DFT results

| Formula | System | Method | Remark | Log10 of the uptake rate on TiSi2(001) over that on HfO2 (250 °C) | Log10 of the uptake rate on TiSi2(001) over that on HfO2 (400 °C) |
|---|---|---|---|---|---|
| bare C54-TiSi2(001) vs. a-HfO2 (6.7 OH/nm²) | initial uptake of MoO2Cl2 after the inhibitor 3-hexyne (100 Pa; a full layer wherever it stays), 10 Pa precursor partial pressure | transition-state theory on rev-vdW-DF2//r2SCAN+rVV10 (no better than guessing on published processes) | this method missed its lab check on sticking probabilities; first steps on ideal surfaces, not a film's selectivity; one patch of a glass that a learned potential made; the slab has a lower form; this approach missed its lab check on selectivity; uptake on TiSi2(001) may be too high | 0.0 | 0.1 |